DFT results

Within r2SCAN molecular dynamics, one impact of a neutral 35 eV Ar atom on MgO(100) surface without adsorbates (incident along the normal, aimed at a point 0.1 Å from the highest Mg atom, on a line that passes 0.10 Å from Mg at the top and 0.09 Å from O 2.1 Å below the top, slab at 0 K, depths below the host's highest atom, negative above it) (remark: one trajectory, not a mean) is found to have a distance of the incident particle from the nearest target atom 45.4 fs into the simulation of 2.25 Å, a distance of the incident particle from the nearest target atom 79 fs into the simulation of 2.31 Å, a distance of the incident particle from the nearest target atom 97.8 fs into the simulation of 2.60 Å, a distance of the incident particle from the nearest target atom 113.9 fs into the simulation of 2.70 Å, a distance of the incident particle from the nearest target atom 149 fs into the simulation of 3.37 Å and a distance of the incident particle from the nearest target atom 166.3 fs into the simulation of 4.01 Å.

The B_{Si}–Ga_{Si} pair in Si (spin-polarized, total moment 0 μB at charge state 0 and 1 μB at charge state -1) was studied in HSE (remark: the spin is unsure; from an extrapolated curve; such values missed their lab check), where its Franck–Condon relaxation energy in charge state 0 after a vertical transition from charge state -1 equals 0.20 eV and its Huang–Rhys factor on the q = 0 potential energy surface, starting from the q = -1 structure equals 16.

Within rev-vdW-DF2, outward diffusion of O at the Ni-terminated δ-Ni2Si(100) surface (axes b < a < c, the most weakly bound atom of an adsorbed layer of 9.6 O atoms/nm² (5 per cell), with the others left on the surface, from its most stable site up to 2.15 Å deep to that on the surface) (remark: not checked against measurements; a host atom moved far off its site; metastable, as a structure with a displaced host atom lies lower; magnetic, but relaxed without spin; the highest saddle may be that of a move along the surface; the saddle leads to a state with another adatom moved; not the effective barrier, as the route passes a lower minimum that would trap the atom) is found to have a saddle-point energy relative to the initial site, ZPE not included of -0.03 eV.

the reaction Hf(MeCp)2(NH3)* → Hf(MeCp)(NH3)* + (MeCp)* on Hf/N-terminated HfN(100) was studied in harmonic transition-state theory on RPBE//rev-vdW-DF2, where its log10 of the rate constant of the forward reaction in s⁻¹ at 200 °C equals 13.0, its log10 of the rate constant of the forward reaction in s⁻¹ at 300 °C equals 13.1, its log10 of the rate constant of the forward reaction in s⁻¹ at 400 °C equals 13.1 and its log₁₀(k_−1/s⁻¹), reverse step, per site with θ = 1 for each reacting adsorbate, T = 300 °C equals 1.8.

Within PBE0-D3(BJ) on r2SCAN+rVV10 geometries, the reaction Mg-O + HF → Mg-F + H-O of one molecule with one Mg-O bond in amorphous MgAl₂O₄ network (attack at Mg in 4-fold O coordination, breaking a typical 2.09 Å bond to O, which has 2 Al and 2 Mg nearest neighbors and bond angles of 84°, 102° and 129° with that bond) (remark: a learned potential made the glass) is found to have a theoretical supercell bandgap at the Γ point prior to insertion of the molecule of 6.06 eV.

V_Si near the interface of Al₂O₃ on the 4H polytype of SiC, (0001) face (1.4 Å into the 4H-SiC from interface 2, the C face, (000-1), of 4H-SiC against Al2O3, at a site bonded to 4 C, Fermi level at the VBM of 4H-SiC, against Si) was studied in HISS (remark: one site in one model; the defect moves or rebonds away from this site; not checked against measurements), where its formation energy (q = +1) equals 1.29 eV and its formation energy (q = 0) equals 4.38 eV.

Within PBEsol ΔSCF on r2SCAN+rVV10 geometries, a C atom (in a molecule with no bond to the surface; bonded to 3 C and Ru; one of 3 alike) of intact adsorbed (2,4-dimethylpentadienyl)(ethylcyclopentadienyl)ruthenium on OH-terminated α-cristobalite SiO₂(101) bearing 4.9 single Si–OH groups per square nanometer (adsorbed at an areal density of 0.61/nm²) (remark: not checked against measurements) is found to have a core-level C 1s binding-energy shift (relative to C bonded to 3 C and Ru in gaseous Ru(EtCp)(dmpd), a mean over 3 such atoms) of 0.19 eV.

Within r2SCAN on HSE06 geometries, the Zn_{Ga}–Zn_{Ga} pair in Ga1 P1 (charge -1, spin 1/2, about C2v symmetry, nucleus: P with 4 Ga at 2.36 to 2.38 Å, 7.7 Å from the atom with the most spin, mean of 2 alike) (remark: probably depends on the cell's size; the isotropic part lacks core polarization) is found to have a ³¹P Fermi contact hyperfine constant of 16.4 MHz and a dipolar ³¹P hyperfine coupling T (A∥ = A_iso + 2T) of 10.7 MHz.

A Ga atom (bonded to 5 O; 2.94 Å from the defect) at an O vacancy with one H 2.3 Å away (charge -1; as H on metal; the missing O was bonded to 2 In and 1 Zn; the metals nearest to the vacant site are In at 1.6 Å, In at 1.8 Å, Zn at 2.3 Å, Zn at 2.8 Å and Zn at 3.3 Å) in amorphous phase of In-Ga-Zn-O with 2:1:2 cation stoichiometry was studied in r²SCAN (remark: such values missed their lab check; a learned potential made the glass; metals trap two of the electrons, and in HSE06 such forms are almost never as stable as charge +1), where its ⁷¹Ga quadrupolar coupling constant C_Q equals -20.2 MHz and its asymmetry parameter of the nuclear quadrupole interaction equals 0.55.

Within HSE06-D3(BJ)//r2SCAN+rVV10, the reaction N-H* + Co(iPr-amd)2 → N-Co(iPr-amd)* + HiPr-amd (first ligand exchange; iPr-amd = N,N'-diisopropylacetamidinato) on (0001) surface of β-Si₃N₄ covered by 6.0 NH₂ and 6.0 NH per nm² (in-plane supercell area 1.50 nm²) (remark: r2SCAN+rVV10 missed its lab check on barriers; a higher saddle may lie on the way; a structure isn't fully relaxed) is found to have a ΔE_TS with reactants at infinite separation as reference of -0.46 eV.

A Zn atom (bonded to 4 O; 3.42 Å from the defect) at an O vacancy holding two H (charge +2; as one H on metal and a hydroxyl; the missing O was bonded to 1 In and 3 Zn; nearest metals In at 1.9 Å, Zn at 2.2 Å, Zn at 2.2 Å, Zn at 2.3 Å and In at 3.3 Å) in amorphous In-Zn oxide (In:Zn = 1:3) was studied in r²SCAN (remark: not checked against measurements; a learned potential made the glass; without the cell's charged background, about 0.2 eV higher per unit of positive charge; with the core hole its sign may differ), where its Zn 1s binding energy shift without final-state effects, relative to the Zn average in the defect-free film equals 0.03 eV and its initial-state Zn 1s core-level binding energy shift relative to the same atom in the defect-free structure equals 0.20 eV.

Within HSE, Li_{In} in Al1 As4 In3 in No. 215 (ordered alloy) is found to have a nearest-neighbour Li–As distance, charge state 0 of 2.47 Å, an off-center displacement of Li (charge state 0) of 0.14 Å, a nearest-neighbour Li–As distance, charge state -1 of 2.48 Å and an off-center displacement of Li (charge state -1) of 0.01 Å.

CH₃CHCH₂N(CH₃)CH₃ adsorbed on the NiSi (010) facet terminated by nickel and silicon (b axis shortest, c axis longest) was studied in RPBE//rev-vdW-DF2 (remark: the same calculation in rev-vdW-DF2 missed its lab check), where its E_f [CH₄(g)/NH₃(g)/H₂(g) reference] equals 4.78 eV.

Within GGA-PBEsol, diffusion of the interstitial B along the Σ7 (321)[-111] symmetric tilt grain boundary in CsCl-type RuAl (remark: not checked against measurements) is found to have a defect segregation energy with respect to bulk RuAl (negative = bound) of -1.49 eV.

An O atom (bonded to 2 In and 1 Ga; to 3 In and 1 Ga without the defect; 3.05 Å from the defect) at an O vacancy (charge +2; the missing O was bonded to 3 In; nearest metals In at 2.0 Å, In at 2.3 Å, In at 2.4 Å, Ga at 3.1 Å and Ga at 3.4 Å) in amorphous phase of In-Ga-Zn-O with 3:2:1 cation stoichiometry was studied in r²SCAN (remark: not checked against measurements; a learned potential made the glass; without the cell's charged background, about 0.2 eV higher per unit of positive charge; with the core hole its sign may differ), where its O 1s binding energy shift without final-state effects, relative to the O average in the defect-free film equals 0.62 eV and its initial-state O 1s core-level binding energy shift relative to the same atom in the defect-free structure equals 0.31 eV.

Within LDA on r2SCAN+rVV10 geometries, a short-circuited capacitor of tetragonal P4mm PbZr₀.₅Ti₀.₅O₃(001) with Ir-terminated IrAl(001) electrodes (16 cation planes thick, ending in (Zr,Ti)O2 below and PbO above, ordered alloy, CsCl-type IrAl strained to fit the film, abrupt single-domain model, polarized toward the top interface) (remark: not checked against measurements; the electrode is strained by up to 5.7%; sensitive to the k-mesh) is found to have an out-of-plane electric field in the film (negative when opposite to the polarization) of -0.2 MV/cm.

Hf₀.₅Zr₀.₅O₂ in the centrosymmetric, antipolar orthorhombic Pbca structure (epitaxially strained to the (101) plane of the polar phase at +3% biaxial strain, in its own lowest-energy orientation, single Hf₁₆Zr₁₆O₆₄ SQS) was studied in HSE06 on r2SCAN+rVV10 geometries (remark: not checked against measurements), where its highest occupied state relative to that of the polar Pca2_1 film (anion alignment) equals -0.08 eV and its CBM position referenced to the CBM of the polar Pca21 film, using anion alignment equals -0.18 eV.

an O vacancy with added H near the interface of monoclinic HfO2(001) on amorphous SiO2 (5.9 Å into the monoclinic HfO2 from interface 1) was studied in r²SCAN (remark: one site in one model; the passivant doesn't stay bonded at the defect; its depth differs with its charge; not checked against measurements), where its dissociation energy for release of a free H atom, defect charge q = +2 in both initial and final states equals 1.30 eV and its binding energy (positive if bound) relative to a free H atom (Fermi level at the VBM of monoclinic HfO2) equals 4.02 eV.

The [11̄0] step on the (110) surface of Mo1 Si2 (C11b, vicinal (3 3 2̄), L_terrace = 11.7 Å, single-height unreconstructed step, PBEsol ground-state termination at intermediate chemical potentials, minimum coordination 5 on Si, Δn(Si) = +1 per period relative to crystal and terraces) was studied in LDA on rescaled PBEsol geometries (remark: the same calculation in r2SCAN+rVV10 missed its lab check), where its step-edge formation energy per repeat (Δμ at the centre of the window between the elemental limits) equals 156 meV, its step line energy at the midpoint of the chemical potential range bounded by the pure elements equals 34.7 meV/Å, its molybdenum-rich step-edge formation energy per repeat (μ_Mo at its pure-element value) equals 592 meV and its silicon-rich step-edge formation energy per repeat (μ_Si at its pure-element value) equals -280 meV.

Within LAK ΔSCF on r2SCAN geometries, a Zn atom (with a share of the trapped electrons; neighbours O at 1.85 and 2.19 Å; nearest metal Ga at 2.41 Å; 3.82 Å from the defect) at interstitial H (charge -1; as a hydroxyl; nearest metals Zn at 2.4 Å, Ga at 2.5 Å, Ga at 2.6 Å, Zn at 2.7 Å and Ga at 3.0 Å) in a-Ga-Zn-O (cation ratio Ga:Zn = 1:1) (remark: not checked against measurements; a learned potential made the glass; metals trap two of the electrons; includes a lasting rearrangement of the glass; without the cell's charged background, about 0.2 eV higher per unit of positive charge) is found to have a Zn 2p binding energy relative to the average for zinc in the defect-free film of 0.18 eV.

AlGaSe₂Te monolayer (α-In₂Se₃ type, Se-Al-Te-Ga-Se bottom to top) (energy zero: polar form, fourfold metal down, structure: AbCaB, sixfold metals, middle anion centred, lattice of the polar form) was studied in r2SCAN+rVV10 (remark: not checked against measurements; rough, as the gap is nearly or fully closed; the gap closes away from the polar form, so it's sensitive to the k-mesh; the polar form is unstable), where its energy relative to the polar form equals -30.88 meV per 5-atom cell.

Within r²SCAN, the N_{O}–V_{O} pair in baddeleyite-type HfO₂ (4-fold Hf-coordinated O site (mean distance 2.20 Å) and 4-fold Hf-coordinated O site (mean distance 2.20 Å), total magnetic moment 1 μB for q = 0 and 0 μB for q = -1, metastable configuration for q = 0) (remark: this method missed its lab check) is found to have a trap level E_t − E_v (-/0) of 3.24 eV and a trap depth E_c − E_t (-/0) of 1.35 eV.

La on Zr's site next to W on Hf's site in HfZrO4 in Pc (polar orthorhombic phase, Hf and Zr in alternate (001) planes, charge -3, spin 1, about C1 symmetry, nucleus: Hf with 7 O at 2.06 to 2.24 Å, 3.34 Å from the atom with the most spin) was studied in HSE, where its Voronoi spin population of the atom equals 0.017 electrons and its d-orbital spin population in the atom's PAW sphere equals 0.011 electrons.

SnSSe stacked AbC CaB on a SnSe₂ layer, its S side down and Se side up (S-Sn-Se) (stacking written from the bottom layer up, anion sites capitalized, lattice mismatch fully accommodated by strain) was studied in rev-vdW-DF2 (remark: not checked against measurements; sensitive to the choice of valence shells), where its stacking energy relative to AbC AbC equals 99.95 meV per unit cell and its vertical separation between the closest atomic planes of neighboring layers equals 3.702 Å.

Within r2SCAN on r2SCAN+rVV10 geometries, 2H-phase MoS₂ (P63/mmc) with 1.56% N-for-S substitution (dopant concentration 5.8×10²⁰ cm⁻³) (ordered uncharged dopants in a bulk layered crystal, r2SCAN+rVV10-optimized lattice of the undoped material, spin-orbit effects ignored) (remark: the same calculation in HSE06 missed its lab check) is found to have an optical effective mass of the undoped host at the same hole concentration in the rigid-band approximation of 0.845 m_0 and an unscreened free-carrier plasma energy from rigid emptying of the undoped host's valence bands to the same hole concentration of 0.970 eV.

One impact of a neutral 35 eV Ar atom on TiN(100) surface without adsorbates (normal incidence, aimed 0.1 Å from the highest atom (N), path passing 0.10 Å from N at the top and 0.10 Å from Ti 2.2 Å below the top, slab at 0 K, depth below the host's highest atom (negative above)) was studied in r2SCAN molecular dynamics (remark: one trajectory, not a mean), where its increase in potential energy at t = 188 fs equals 12.66 eV and its increase in potential energy at t = 229.8 fs equals 10.36 eV.

Within HSE06 ΔSCF on r2SCAN geometries, an O atom (neighbours Zn at 1.94 Å (which has 3 O), In at 2.14 Å (6 O), In at 2.14 Å (6 O); 2.99 Å from the defect) at an O vacancy with one H 2.9 Å away (charge -1; as H on metal; the missing O was bonded to 3 In and 1 Zn; the metals nearest to the vacant site are In at 1.9 Å, In at 2.1 Å, Zn at 2.2 Å, In at 2.2 Å and In at 3.6 Å) in amorphous In-Ga-Zn oxide (In:Ga:Zn = 4:1:1) (remark: not checked against measurements; a learned potential made the glass; it may ionize in a larger cell; metals trap two of the electrons, and in HSE06 such forms are almost never as stable as charge +1; without the cell's charged background, about 0.2 eV higher per unit of positive charge) is found to have an O 1s binding energy relative to the average for oxygen in the defect-free film of -0.79 eV.

Within r²SCAN, As_{O} in monoclinic ZrO₂ in No. 14 (on O bonded to 3 Zr at 2.09 Å on average, magnetization 0 μB per cell at charge +5 and 1 μB per cell at charge +4, not the lowest-energy form at charge +4) (remark: it has rearranged away from the named sites; one charge is never the lowest (negative U); such energies were too low in their lab check) is found to have an E_em^vert (e⁻ capture, initial q = +5) of 1.14 eV.

Within rev-vdW-DF2, Ta(NtBu)(NEt2)3 adsorbed on bare Pt(111) (coverage 0.60 per nm², intact) is found to have a length of the shortest adsorbate-to-surface Ta-Pt bond of 2.79 Å.

Within DD-r2SCAN + one-dimensional multiphonon theory with HSE06 coupling, Ru_{Zn} in O1 Zn1 (spin-polarized, total moment 1 μB at charge state +3 and 0 μB at charge state +2) (remark: from an extrapolated curve; other routes probably dominate; such values missed their lab check badly, and real capture can be far faster) is found to have an electron-capture cross section of the +3 charge state at room temperature, direct multiphonon process of 2.8e-24 cm².

Within r2SCAN+rVV10, a top Al atom (originally bonded to 3 F and 3 O) carrying 2 THF on fluorinated α-Al₂O₃(0001) with 10.2 F/nm² (restructured surface, 1.37 nm² supercell) (remark: a state may be metastable; the surface has many rebuilt forms, and lower ones may exist) is found to have a Bader charge of the Al atom of 2.61 e, a sum of the Bader charges of the ligands of 0.07 e, an outward relaxation of the Al atom of 0.23 Å, a smallest bond length linking the aluminum atom to the surface of 1.78 Å and a number of surface bonds retained by the Al atom of 4.

Within r2SCAN+rVV10, the reaction H2(g) + Cl* → H* + HCl(g) (exchange with a surface group; the molecule's H atom bonds to the surface group's Cl atom, and the rest of the molecule stays on the surface) at a surface Al atom on otherwise adsorbate-free AlSb(110) surface (with an H-terminated Sb neighbour, 1.61 nm² supercell) (remark: not checked against measurements) is found to have an E_act, measured from the start of the reaction coordinate of 1.78 eV, a ΔE_TS with reactants at infinite separation as reference of 1.67 eV and an overall activation energy, largest rise from any state to a later one, with desorption included of 1.78 eV.